| Crystal | Case | Theory | Remark | Thermochemical onset at 0 K [eV] |
|---|---|---|---|---|
| the gas-phase dissociative ionization e⁻ + ZrCl3I → ZrCl2I + Cl⁺ + 2 e⁻ | - | B2GP-PLYP-D3(BJ)//ωB97X-D3(BJ) | not checked against measurements | 17.83 |
| the gas-phase ion-pair formation e⁻ + Bi(SiH3) → Bi⁺ + SiH3⁻ + e⁻ | - | B2GP-PLYP-D3(BJ)//ωB97X-D3(BJ) | not checked against measurements; an atom's spin-orbit lowering may be too small | 8.00 |
| gas-phase dissociative electron attachment e⁻ + Si(NEt2)2 → Si(NEt2) + NEt2⁻ | - | B2GP-PLYP-D3(BJ)//ωB97X-D3(BJ) | not checked against measurements | 2.80 |
| gas-phase dissociative ionization e⁻ + Al(acac) → Al⁺ + acac + 2 e⁻ | acac: acetylacetonato | PBE0-D3(BJ)//ωB97X-D3(BJ) | not checked against measurements | 11.13 |